DFT results

Task: estimate the SCAN+rVV10 result for Sc3RhNi2 [P4/mmm].
Answer: density of states within about 0.2 eV of the Fermi level 0.507 states/eV per atom